When an ordered alloy with S on 1 of 16 W sites in W [Im$\bar{3}$m] (W$_{15}$S (P4mm), uncharged cell, stretched in the [100] direction with all other strains free to relax) is calculated with PBEsol (remark: the cell distorts with no load, and only one orientation of that was followed), the true tensile stress at 11.2% strain is 22.8 GPa, the true tensile stress at 12.5% strain is 22.7 GPa, the true tensile stress at 15% strain is 22.5 GPa and the true tensile stress at 17.5% strain is 21.9 GPa.
We ran r2SCAN on an In atom (bonded to 5 O; 3.94 Å from the defect) at an O vacancy with one H 3.8 Å away (charge -1; as H on metal; the missing O was bonded to 3 In and 1 Zn; the metals nearest to the vacant site are Zn at 1.8 Å, In at 1.8 Å, In at 2.2 Å, Zn at 2.9 Å and In at 3.2 Å) in amorphous In-Zn oxide (In:Zn = 2:1) (remark: not checked against measurements; a learned potential made the glass; it may ionize in a larger cell; metals trap two of the electrons, and in HSE06 such forms are almost never as stable as charge +1; without the cell's charged background, about 0.2 eV higher per unit of positive charge; with the core hole its sign may differ) and found that its initial-state chemical shift of the In 1s binding energy from its mean in the defect-free film is 0.49 eV and its initial-state indium 1s core-electron binding energy minus that of the same atom without the defect is 0.00 eV.
When interstitial Cr in zinc-blende GeSi [F-43m] (ordered model, charge +1, 5 unpaired electrons) is calculated with PBEsol, the shortest Cr–Si distance around Cr (×4) is 2.50 Å, the stretching force constant between chromium and each of its 4 nearest silicon atoms is 4.0 eV/Å², the shortest Cr–Ge distance around Cr (×6) is 2.81 Å and the stretching force constant between chromium and each of its 6 nearest germanium atoms is 1.3 eV/Å².
We ran HSE06 on a substitutional Ru impurity at the Ti site (RuTi) in antiferrodistortive SrTiO$_3$ (charge +2, spin 1, about C1 symmetry, nucleus: O with 1 Ru at 1.91 Å, 1 Ti at 2.09 Å and 3 Sr at 2.75 to 2.79 Å, 1.91 Å from the atom with the most spin) (remark: some of the distortion may be the host's own) and found that its smallest-magnitude principal value of the ¹⁷O hyperfine tensor is 9.40 MHz, its oxygen-17 hyperfine interaction tensor eigenvalue with the middle absolute value is -12.9 MHz, its largest-magnitude principal value of the ¹⁷O hyperfine tensor is -14.3 MHz and its core contribution to the ¹⁷O Fermi contact term is 11.7 MHz.